Calculated properties

- SiC (P3m1), Bi substituting for Si (site 3 of 5), 1 in 20: PBEsol (remark: doubtful: it includes the strain energy of another functional's geometry) substitution energy 6.32 eV